Calculated properties

[optB88-vdW] ordered CuI0.75Cl0.25 (P-43m), -1% biaxial strain parallel to (001): conduction-band effective mass = 0.17 m_0
[TM] C5H7N11O6 (P-1), at 1 GPa (remark: doubtful): conduction-band effective mass = 4.69 m_0
[HSE06 hybrid DFT] BiEu3Na3Sb2 (P-62m): conduction-band effective mass = 0.14 m_0
[GGA-PBEsol] MgGa2Se3Te (C2): conduction-band effective mass = 0.17 m_0
[GGA-PBEsol] Al2O7Ti2 (C2/c), +0.75% [001] uniaxial strain: conduction-band effective mass = 2.43 m_0
[AM05] Sr4N2FBr (R-3m): conduction-band effective mass = 0.32 m_0
[r2SCAN+D3(BJ)] N (Cmcm), under 1.5 GPa: conduction-band effective mass = 1.69 m_0
[GLLB-SC] Al5InN6 (P3m1), -2% biaxial strain parallel to (0001) (remark: doubtful: the differences between the cells may be largely numerical noise or rounding): conduction-band effective mass = 0.50 m_0
[optB88-vdW] BiGe2NbO6 (R3): conduction-band effective mass = 1.86 m_0
[GGA-PBEsol] Ag2MgSiO4 (I-4), at 6 GPa: conduction-band effective mass = 0.36 m_0
[HSE06+D3] Cl3Ge (R-3): conduction-band effective mass = 1.49 m_0
[GGA-PBEsol] Bi4CsTe6 (C2/m), +2% equibiaxial strain in (100), other strain components zero: conduction-band effective mass = 0.17 m_0
[AK13] scheelite O4SrW (I41/a) (remark: doubtful): conduction-band effective mass = 4.16 m_0
[GGA-PBEsol] Ag2SiS3 (P21/c), +1% biaxial strain in the (001) plane: conduction-band effective mass = 0.23 m_0
[r2SCAN+SOC] tetragonal scheelite BiO4V, -0.8% biaxial strain parallel to (001): conduction-band effective mass = 1.14 m_0
[HSE06 hybrid DFT] RbAsS3 (Immm), on the lattice of CsAsS3 (remark: doubtful): conduction-band effective mass = 1.81 m_0
[GGA-PBEsol] InGa5P6 (Pmm2), +0.75% shear strain between [100] and [010] (remark: doubtful): conduction-band effective mass = 0.19 m_0
[HSE06 hybrid DFT] CaO6TeZr (P312): conduction-band effective mass = 0.55 m_0
[HSE12s] Li10SiP2S12 (P42mc): conduction-band effective mass = 0.53 m_0
[HSEsol] IrLiSiZr (F-43m): conduction-band effective mass = 0.43 m_0
[SCAN] GeS4SbSc (R3m): conduction-band effective mass = 0.96 m_0
[vdW-DF-cx] brannerite-type O6V2Zn, +2% [001] uniaxial strain (remark: doubtful): conduction-band effective mass = 1.86 m_0
[HSE06 hybrid DFT] CdO4U (R-3m), +1.5% biaxial strain parallel to (0001): conduction-band effective mass = 3.22 m_0
[GGA-PBEsol] CuO6V2 (P-1), -1% [001] uniaxial strain (remark: doubtful): conduction-band effective mass = 3.08 m_0
[r2SCAN meta-GGA] ordered IrSbTe0.25S0.75 (R3): conduction-band effective mass = 0.63 m_0
[DFT-LDA] C10H15N3O8 (P1), under 2 GPa (remark: doubtful): conduction-band effective mass = 4.14 m_0
[r2SCAN meta-GGA] Cd2Sn2SiO8 (C2/m): conduction-band effective mass = 0.25 m_0
[r2SCAN meta-GGA] GeN4SiZr (Imma): conduction-band effective mass = 0.41 m_0
[revTPSS] SiP2O7 (P63/m), -2% biaxial strain in the (0001) plane: conduction-band effective mass = 0.52 m_0
[mTASK] CdGaLiSe4Zn (I-4), +2.25% biaxial strain parallel to (110): conduction-band effective mass = 0.25 m_0
[HSE06 hybrid DFT] Ga2Se4Zn (Fd-3m): conduction-band effective mass = 0.08 m_0
[GGA-PBEsol] CuFSSr (P4/nmm): conduction-band effective mass = 0.32 m_0